HCl* on Si-terminated tetragonal WSi$_{2}$(112) with Cl* preadsorbed at 8.0 nm⁻² (A = 1.24 nm²) was studied in rev-vdW-DF2 (remark: the surface itself rearranges; the layer rearranges into a lower form than its reference; the layer has a lower arrangement that the search missed; may include a further rebuilding of the surface), where its net Bader charge of the adsorbate equals -0.01 e, its Δφ on adsorption equals 0.11 eV and its highest harmonic vibrational frequency of the adsorbate equals 2739 cm-1.